* CsSrBiBr6 (P312): r2SCAN+rVV10 field gradient Vzz (Cs) 0.017 ×10²¹ V/m², field gradient's asymmetry (Cs) 0.00, quadrupole coupling size (Cs) 0.0014 MHz, highest NQR line (Cs) 0.0003 MHz, field gradient Vzz (Sr) 0.91 ×10²¹ V/m², field gradient's asymmetry (Sr) 0.00
* ZrAg$_2$Zn (P4mm, #99): DFT (r2SCAN) electrons per atom (filled shells, Zr 4d) 3.4, band centre from the Fermi level (filled shells, Zr 4d) -1.62 eV, electrons per atom (filled shells, Ag 4d) 9.8, band centre from the Fermi level (filled shells, Ag 4d) -5.02 eV, electrons per atom (filled shells, Zn 3d) 9.9, band centre from the Fermi level (filled shells, Zn 3d) -7.44 eV